Ba3ScIn4 (space group P4/mmm) was studied in DFT-r2SCAN, where its reflectance at 450 nm equals 48 %, its reflectance at 550 nm equals 53 %, its reflectance at 633 nm equals 59 % and its reflectance at 650 nm equals 61 %.
Mg3CoRh2Sn3 (space group P-62m) was studied in DFT-r2SCAN, where its reflectance at 450 nm equals 42 %, its reflectance at 550 nm equals 47 %, its reflectance at 633 nm equals 59 % and its reflectance at 650 nm equals 60 %.
Y3In (space group I4/mmm) was studied in DFT-r2SCAN, where its reflectance at 450 nm equals 46 %, its reflectance at 550 nm equals 59 %, its reflectance at 633 nm equals 61 % and its reflectance at 650 nm equals 61 %.
PaRu3H (space group Pm-3m) was studied in DFT-r2SCAN, where its reflectance at 450 nm equals 45 %, its reflectance at 550 nm equals 56 %, its reflectance at 633 nm equals 57 % and its reflectance at 650 nm equals 58 %.
Within DFT-r2SCAN, V6WMo5 (space group Immm) is found to have a reflectance at 450 nm of 56 %, a reflectance at 550 nm of 59 %, a reflectance at 633 nm of 59 % and a reflectance at 650 nm of 59 %.
telluronevskite (Bi3TeSe2) (space group P-3m1) was studied in r2SCAN+rVV10, where its reflectance at 450 nm equals 66 %, its reflectance at 550 nm equals 58 %, its reflectance at 633 nm equals 53 % and its reflectance at 650 nm equals 53 %.
SrMg4AgZn2 (space group R-3m) was studied in DFT-r2SCAN, where its reflectance at 450 nm equals 74 %, its reflectance at 550 nm equals 75 %, its reflectance at 633 nm equals 75 % and its reflectance at 650 nm equals 74 %.
Within DFT-r2SCAN, La4Ni3Ru (space group Pmm2) is found to have a reflectance at 450 nm of 59 %, a reflectance at 550 nm of 61 %, a reflectance at 633 nm of 61 % and a reflectance at 650 nm of 61 %.